Au2 Ba2 Ga1 [C2/m, monoclinic]
functional: r²SCAN
permittivity at 633 nm (ε1): -8.3
permittivity at 633 nm (ε2): 12

Ga3 Pd2 Rh3 [Immm, orthorhombic]
functional: r²SCAN
permittivity at 633 nm (ε1): -5.1
permittivity at 633 nm (ε2): 21